DFT results

compound & space group & case & theory & remark & result \\
\hline
3C-SiC & F-43m & Al on C's site, charge +1, 2 unpaired electrons, no free-carrier scattering, 1e20 defects/cm³ & HSE06 (partly with r2SCAN force constants) + T-matrix and Boltzmann transport & the same calculation in r2SCAN missed its lab check on dopants that give free carriers; the defect's scattering is probably a little low; leaves out scattering by the defect's spin or reorientation; may not be converged in the phonon mesh; rough, as its electronic state depends on the k-points & 300 K lattice thermal conductivity with phonon MFPs boundary-limited to 20 nm 26.3 W/m-K; 300 K lattice thermal conductivity with phonon MFPs boundary-limited to 100 nm 51.4 W/m-K; 300 K lattice thermal conductivity with phonon MFPs boundary-limited to 1000 nm 82.8 W/m-K \\
Ge-I & - & substitutional rhodium, defect charge -1, concentration 1e20 cm⁻³, carrier-phonon scattering not included & PBEsol (partly with r2SCAN force constants) + T-matrix and Boltzmann transport & the same calculation in r2SCAN missed its lab check on dopants that give free carriers; rough, as its electronic state depends on the k-points; the host's gap nearly or wholly closes in this functional; the force constants are rough; sensitive to a small gap between the defect's levels & κ$_{lat}$ at 300 K with the defects modeled as pure mass disorder 47.2 W/m-K; κ$_{L}$ (300 K, defect IFC perturbation only) 17.9 W/m-K \\
bixbyite In2O3 & Ia-3 & Ti on In's site, C2-symmetric In site, charge +1, no free-carrier scattering & HSE06 (partly with r2SCAN force constants) + T-matrix and Boltzmann transport & the same calculation in r2SCAN missed its lab check on dopants that give free carriers; the defect's scattering is probably a little low & lattice thermal conductivity κ$_{L}$ (300 K, 1e17 defects/cm³) 12.8 W/m-K; κ$_{ph}$ (T = 300 K, n$_{def}$ = 1 × 10¹⁸ cm⁻³) 12.7 W/m-K; k$_{L}$ (300 K, defect conc. 1e19 cm⁻³) 12.7 W/m-K; phononic thermal conductivity at 300 K with 1 × 10²⁰ defects per cubic centimeter 12.0 W/m-K; κ$_{ph}$ (T = 300 K, n$_{def}$ = 1 × 10²¹ cm⁻³) 9.15 W/m-K \\
monoclinic HfO$_{2}$ & P2$_{1}$/c, No. 14 & carbon atom occupying a hafnium lattice site, q = -4, C relaxed into a vacancy–C_i-like complex, phonon–electron scattering omitted, n$_{def}$ = 1 × 10^20 cm^-3, directional avg. & PBEsol (partly with r2SCAN force constants) + T-matrix and Boltzmann transport & the same calculation in r2SCAN missed its lab check on dopants that give free carriers; the host's anharmonic force constants fit less well than usual & κ$_{lat}$ at 300 K with the defects modeled as pure mass disorder 12.2 W/m-K \\